| compound | space group | system | method | remark | result |
|---|---|---|---|---|---|
| Mg₃SSe₂ | Immm, #71 | P = 2.5 GPa | PET-MAD-S 1.6 (machine-learned potential) | - | average lattice thermal conductivity at room temperature 7.566 W m-1 K-1; direction-averaged lattice contribution to the thermal conductivity at room temperature with every element isotopically pure 7.755 W m-1 K-1 |
| InGaAl2N4 | I-42m | +2.4% biaxial strain in the (001) plane | DFT (PBEsol) | - | lowest optical phonon frequency at Γ (imaginary shown as negative) 169.8 cm^-1 |
| TiNb₃C₄ | Cmmm, #65 | - | DFT (PBEsol) | - | ΔHf -0.73 eV atom⁻¹ |
| ThNa₂Br₆ | P3̄1m, #162 | - | DD-RSH-CAM | - | theoretical E_gap 6.96 eV |
| Y3InO | Pm-3m | - | SG4 | - | lowest optical phonon frequency at Γ (imaginary shown as negative) 115.3 cm^-1 |
| Au₃Sr₂Si | R3̄m, #166 | - | HSE06 hybrid DFT | - | incompressibility 69 GPa |
| Bi₄MgO₈ | P1̄, #2 | - | r2SCAN+D3(BJ)-ATM | - | atomic volume 15.1 A^3/atom |
| HfGe₂ | Fddd, #70 | - | HSE06 hybrid DFT | - | ΔHf -0.48 eV atom⁻¹ |
| In5P2Bi3 | I-4m2 | - | r2SCAN meta-GGA | without LO-TO splitting | highest Γ-point phonon frequency 277 cm^-1 |
| NiVC | P6̄2m, #189 | using the TiNiC cell parameters | LDA+SOC | - | magnetization M 0.00 μB/atom |
| CdTlFI₂ | P2₁/m, #11 | - | SevenNet-0 (machine-learned potential) | doubtful: it includes the strain energy of another functional's geometry | ΔHf -1.14 eV atom⁻¹ |
| PdRb₂SeS | C2/m, #12 | - | PBE0 | - | atomic volume 28.2 A^3/atom |
| BSiPN₄ | R3, #146 | +1.5% biaxial strain parallel to (101̄0) | optPBE-vdW | - | atomic volume 12.2 A^3/atom |
| SnPb₅S₅Se | P3m1, #156 | +1.2% biaxial strain parallel to (0001) | r2SCAN meta-GGA | - | unit-cell parameter a 4.279 Å; lattice constant c 20.48 Å; ρ 7.128 g/cm^3; average nearest-neighbour interatomic distance 2.983 Å; distance from selenium to the closest atom in its first coordination shell 3.026 Å; maximum distance from Se to its first-shell neighbors 3.069 Å |
| ordered Fe₃Sn₀.₅Si₀.₅ | P4/mmm, #123 | - | DFT (PBEsol) | - | lowest optical phonon frequency at Γ (imaginary shown as negative) 115.8 cm^-1 |
| CaLi₄N₂ | I4₁/amd, #141 | using the Li₄SrN₂ cell parameters | HSE06 hybrid DFT | - | theoretical smallest valence-to-conduction band gap at the same k-point 2.134 eV |
| GaPb₂La₃ | P3̄m1, #164 | - | DFT (PBEsol) | without LO-TO splitting | highest Γ-point phonon frequency 116 cm^-1 |
| AlB₇N₈ | P3m1, #156 | -1% biaxial strain parallel to (0001) | HSE06+BSE | - | exciton binding energy (lowest direct state) 0.843 eV; photon energy of the first optically allowed exciton resonance 5.037 eV; BSE refractive index at 589 nm 2.151 |
| RbCsHCl | R3m, #160 | +1.6% biaxial strain parallel to (0001) | MS-PBEl | - | energy relative to the unstrained structure 0.924 meV/atom; average in-plane stress (tensile positive) 0.270 GPa |
| BeO | P4₂/mnm, #136 | +2.4% biaxial (001) strain at constant perpendicular cell length | PET-OMat-S+D3(BJ) (machine-learned potential) | - | energy relative to the unstrained structure 11.78 meV/atom; average in-plane stress (tensile positive) 10.61 GPa |
| SbS₂ | C2/m, #12 | -0.5% biaxial strain parallel to (001) | r2SCAN+D3(BJ) | - | unit-cell parameter a 13.61 Å; unit cell dimension b 3.903 Å; lattice constant c 5.510 Å; ρ 4.468 g/cm^3; average nearest-neighbour interatomic distance 2.321 Å; distance from sulfur to the closest atom in its first coordination shell 2.060 Å |
| Al₃Co₂Mg | P4/mmm, #123 | - | DFT-LDA | - | ΔHf -0.42 eV atom⁻¹ |
| InLu₂S | R3̄m, #166 | - | HSE06 hybrid DFT | - | ΔHf -1.26 eV atom⁻¹ |
| ordered Mg₀.₅Zn₀.₅S₀.₅Se₀.₅ | P4̄m2, #115 | - | r2SCAN meta-GGA | - | unit-cell parameter a 4.001 Å; lattice constant c 11.36 Å; ρ 3.665 g/cm^3; average nearest-neighbour interatomic distance 2.424 Å; distance from selenium to the closest atom in its first coordination shell 2.455 Å; maximum distance from Se to its first-shell neighbors 2.545 Å |